First-principles data

tricarbonyl(1,3-cyclohexadiene)ruthenium adsorbed on Mo(110), with half a layer of O in threefold hollows (2×1), coverage 0.89 per nm², intact by r2SCAN+rVV10 (remark: a bond of the surface opens) => largest change in Ru-C bond length on adsorption 0.132 Å, largest change in C-C bond length on adsorption -0.033 Å